Ag4Al3 [R3m, #160]; LDA (remark: doubtful); average DOS within approximately ±0.2 eV of the Fermi level: 0.346 states/eV per atom
HfZrS4 [C2/c]; rVV10; theoretical direct band gap: 1.015 eV
Ta6Mo5Co [Immm, #71]; r2SCAN; average DOS within approximately ±0.4 eV of the Fermi level: 0.580 states/eV per atom
alpha-SrSiO3 [C2/c, #15], Sb dopant on a Si site (site 2 of 2), 1 out of 6; PBEsol; net spin magnetic moment per cell: 1 Bohr magnetons; largest on-site spin moment: 0.270 Bohr magnetons
GeO [Pmn21, #31], 2D sheet, 2-layer slab; LDA; IP: 5.4 eV
Sr3In8Sn3 [C2/m], neutral Sn vacancy (10-fold site), 28-atom cell; PBEsol; average DOS within approximately ±0.4 eV of the Fermi level: 0.417 states/eV per atom
A15 Nb3Sn [Pm-3n, #223], Mo dopant on a Nb site, 1 out of 24; PBEsol; substitutional energy: 0.1 eV
Fe2Si [P-3m1, #164], Bi dopant on a Si site, 1 out of 12; HSE06 (remark: doubtful: it includes the strain energy of another functional's geometry); substitutional energy: 0.9 eV
Ga7P2As3Sb2 [P1, #1], neutral Sb-site vacancy (site 1 of 2), 28-site supercell; r2SCAN; mean outward relaxation of the nearest neighbours around the defect: -0.363 Å; largest host-atom relaxation distance: 0.818 Å
PdZrAs2 (100) [P4/nmm, #129], t_film = 7.7 Å; HSE06; average DOS within approximately ±0.2 eV of the Fermi level: 0.419 states/eV per atom
PtCuAl (11-20) [P-3m1, #164], t_film = 6.4 Å; r2SCAN; theoretical bandgap energy: 0.0 eV
Zr6NO [R-3, #148], neutral O-site vacancy, 32-site supercell; r2SCAN+rVV10; average DOS within approximately ±0.4 eV of the Fermi level: 0.666 states/eV per atom
TaNb2Co9, film, in (0001) orientation,, slab thickness of about 12 Å, indexed in the ordered cell, Co atoms nearest the surface replaced with Pt; optB86b-vdW; average DOS within approximately ±0.2 eV of the Fermi level: 0.848 states/eV per atom; spin polarization near the Fermi level: 1.00 %; largest on-site spin moment: 0.368 Bohr magnetons
RhCo, (110) film, about 9 Å thick ({100} on the underlying cubic axes), with Ni for the outermost Co; PBEsol (remark: doubtful); average DOS within approximately ±0.2 eV of the Fermi level: 1.685 states/eV per atom
CaSiF6 [R-3], neutral Si vacancy, 32-atom cell; DD-r2SCANH; theoretical HOMO-LUMO energy gap ΔEHL: 6.680 eV; net spin magnetic moment per cell: 4 Bohr magnetons; largest on-site spin moment: 0.675 Bohr magnetons
In2Bi2Te5 [P-3m1, #164], Sn dopant on an In site, 1 out of 8; r2SCAN+D3(BJ) (remark: doubtful); average DOS within approximately ±0.4 eV of the Fermi level: 0.325 states/eV per atom